Simulation summary

rhombohedral Cu2Cd3P10 in R3m, No. 160, -0.5% axial strain in the [1-100] direction
functional: PBE
remark: doubtful
orientationally averaged effective hole mass (harmonic average): 0.469 m_0

rhombohedral Sn4S7Se in R3m, No. 160
functional: PBEsol
remark: doubtful
orientationally averaged effective hole mass (harmonic average): 0.888 m_0

monoclinic NaScSn2O6 in C2/m, No. 12
functional: PBE
orientationally averaged effective hole mass (harmonic average): 2.610 m_0

cubic Tl3TaSe4 in I-43m, No. 217
functional: revTPSS
orientationally averaged effective hole mass (harmonic average): 0.754 m_0

orthorhombic Pb3ZrSn2O9 in Pmm2, No. 25
functional: vdW-DF
orientationally averaged effective hole mass (harmonic average): 1.820 m_0

hexagonal In3Cl2I in P-6m2, No. 187
functional: PBE
orientationally averaged effective hole mass (harmonic average): 0.267 m_0

GaAlN2 in P3m1, +1% biaxial strain in the (0001) plane
functional: PBE
orientationally averaged effective hole mass (harmonic average): 3.065 m_0

monoclinic In2GeSiO7 in Cm, No. 8, under biaxial strain of +2.4% in the (001) plane
functional: PBE+D3
remark: doubtful
orientationally averaged effective hole mass (harmonic average): 1.607 m_0

tetragonal Hf2SnSiO8 in I-4m2, No. 119, under biaxial strain of -4.5% in the (110) plane
functional: LAK
orientationally averaged effective hole mass (harmonic average): 3.601 m_0

tetragonal Mg3F2Br4 in I4/mmm, No. 139, ε_biax = +2.4% in the (001) plane, all other strains zero
functional: PBEsol
orientationally averaged effective hole mass (harmonic average): 1.389 m_0
E(ε) − E(0): 5.081 meV/atom
direction-averaged in-plane stress σ_ip (positive for tension): 1.347 GPa

monoclinic Lu2Pb2O7 in C2/m, No. 12
functional: r2SCAN+rVV10
remark: doubtful
orientationally averaged effective hole mass (harmonic average): 3.425 m_0

MgSnZn2O4 in P-42m, -0.8% uniaxial strain along [001]
functional: PBE+D3
remark: doubtful
orientationally averaged effective hole mass (harmonic average): 1.695 m_0